1. a-InGaZnO (In:Ga:Zn = 2:3:1), O atom (bonded to 2 In and 1 Ga; 2.75 Å from the defect) at an O vacancy with one H 2.9 Å away (charge -1; as H on metal; the missing O was bonded to 2 In and 2 Ga; the metals nearest to the vacant site are Zn at 0.9 Å, In at 2.2 Å, In at 2.4 Å, Ga at 2.6 Å and Zn at 3.4 Å): r2SCAN (remark: such values missed their lab check; a learned potential made the glass; metals trap two of the electrons, and in HSE06 such forms are almost never as stable as charge +1) quadrupole coupling C_Q of ¹⁷O 4.35 MHz, field-gradient asymmetry η 0.31
2. HCO adsorbed on Rh(111) precovered with 2.5 Me-amd per nm², 1.57 nm² cell, Me-amd: N,N'-dimethylacetamidinate: r²SCAN+rVV10//rev-vdW-DF2 (remark: the same calculation in rev-vdW-DF2 missed its lab check on clean surfaces; the slab's lower magnetic state isn't used) formation energy (against CH4(g), H2O(g) and H2(g)) 1.15 eV
3. amorphous SiO2 with 4.1 OH per nm², band of the symmetric N-C stretch of CH3 bonded to N (one mode per cell) at the reacting site before the step O-H* + O-SiMe2(NMe2)* → (O)2SiMe2* + HNMe2 (earlier: SiMe2(NMe2)2 binds at O-H and loses NMe2 as HNMe2), 1.5 nm² cell: PBEsol (remark: not checked against measurements; one small patch, and a learned potential made the glass; rough, from few k-points) infrared intensity (per cell, summed over both in-plane directions) 86 km/mol
4. (Ca, W)-codoped t-HfO2 (P42/nmc) with dopants on 6.25% and 6.25% of cation sites, respectively, stress-free, Hf28Ca2W2O64 SQS supercell, one configuration: r²SCAN+rVV10 (remark: this method missed its lab check; the tetragonal cell is distorted, and is tetragonal only on average) energy relative to the polar Pca21 phase 23.5 meV per formula unit
5. the 180° domain wall on (010) in polar orthorhombic (Pca21) HfO2, with the tetragonal pattern reversed and the polar layers in register, which is locally Pbca, strained across the polar axis by 0% along a and -1.5% along b: LDA on r²SCAN+rVV10 geometries (remark: not checked against measurements) wall energy -56.6 mJ/m², barrier for the whole wall to move one step (with oxygen staying in its cation tetrahedron) 590.9 mJ/m²
6. Co1 Fe1 [#221], tensile loading in the [110] direction, uniaxial stress state: PBEsol (remark: past the first instability in PBEsol) distance between the Co-Fe neighbours that the load stretches most (at 15% tensile strain) 2.630 Å, distance between the Co-Fe neighbours that the load stretches most (at 17.5% tensile strain) 2.667 Å, distance between the Co-Fe neighbours that the load stretches most (at 20% tensile strain) 2.703 Å, distance between the Co-Fe neighbours that the load stretches most (at 22.5% tensile strain) 2.743 Å, distance between the Co-Fe neighbours that the load stretches most (at 25% tensile strain) 2.782 Å, distance between the Co-Fe neighbours that the load stretches most (at 27.5% tensile strain) 2.816 Å
7. amorphous GaZnO_x (Ga/Zn = 1/1), Ga atom (bonded to 4 O; 3.80 Å from the defect) at interstitial H (charge -1; as H on metal; nearest metals Ga at 1.6 Å, Ga at 2.5 Å, Zn at 2.7 Å, Ga at 2.8 Å and Zn at 3.0 Å): HSE06 on r²SCAN geometries (remark: such values missed their lab check; a learned potential made the glass; usually not the lowest form at this charge; includes a lasting rearrangement of the glass) quadrupole coupling C_Q of ⁷¹Ga 15.7 MHz
8. hafnon (HfSiO4), (Al_Si + F_O) complex, charge +1, spin 1/2, about C1 symmetry, nucleus: O with 1 Si at 1.63 Å and 2 Hf at 2.13 to 2.27 Å, 2.77 Å from the atom with the most spin: PBEsol on HSE06 geometries isotropic ¹⁷O hyperfine coupling a -3.07 MHz, axial ¹⁷O hyperfine coupling b (A∥ = a + 2b) -7.79 MHz, quadrupole coupling eQVzz/h of ¹⁷O -2.26 MHz, net spin on the atom (in its Voronoi cell) 0.048 electrons
9. cleavage of the Ge–O bond by H3PO4 in water for the Ge(OH)3-OGe(OH)3 cluster model of GeO2, associative pathway, 2 additional explicit waters, etchant concentration 1 mol/L: LC-ωPBE-D3(BJ)/SMD//B3LYP-D4 (remark: this method missed its lab check) Gibbs energy barrier at 25 °C (largest rise from the reactants or any minimum reached first) 33.8 kJ/mol, log10 of the Eyring rate per bond in s⁻¹ (25 °C, 1 mol/L of etchant) 6.9
10. aqueous oxidation of the Si-P bond of Si(OH)3-PH2 (a cluster model of phosphorus-doped silicon) by HO2⁻, 3 more waters included explicitly, 1 mol dm⁻³ etchant, oxidation proceeds stepwise: DLPNO-CCSD(T)/CBS//B3LYP-D4 plus ωB97M-V/SMD solvation (remark: this method missed its lab check) Gibbs energy barrier at 25 °C (largest rise from the reactants or any minimum reached first) 40.4 kJ/mol, log10 of the Eyring rate per bond in s⁻¹ (25 °C, 1 mol/L of etchant) 5.7
11. O1 Zn1, Te_O center, N↑ − N↓ equivalent to 1 μB at q = +1 and 0 μB at q = 0: HSE06 + one-dimensional multiphonon theory (remark: from an extrapolated curve; depends on where the coupling is taken; such values missed their lab check badly, and real capture can be far faster) direct multiphonon capture cross-section at 300 K (hole capture at charge 0) 3.1e-16 cm², direct multiphonon capture cross-section at 150 K (hole capture at charge 0) 3.2e-16 cm², direct multiphonon capture cross-section at 450 K (hole capture at charge 0) 3.1e-16 cm², direct multiphonon capture coefficient at 300 K (hole capture at charge 0) 2.8e-09 cm³/s, activation energy of the capture cross-section near 300 K (hole capture at charge 0) 0.00 eV
12. metathesis reaction Ni(CH2CHCH2)2 + Ga(CH3)3 → Ni(CH2CHCH2)(CH3) + Ga(CH2CHCH2)(CH3)2 in the gas phase: CCSD(T)//ωB97X-D3(BJ) (remark: not checked against measurements; a large T1 diagnostic) reaction enthalpy at 298 K 156.9 kJ/mol